First-principles data

TiTeHBr (R3m), on the lattice of ZrTeHBr by rVV10 (remark: without LO-TO splitting) => ω_max(Γ) 831 cm^-1
CrCu2Br6 (R-3, rhombohedral) by rVV10+SOC => average DOS within approximately ±0.2 eV of the Fermi level 0.928 states/eV per atom, largest on-site spin moment 2.880 Bohr magnetons, maximum absolute m_orb over all atomic sites 0.025 Bohr magnetons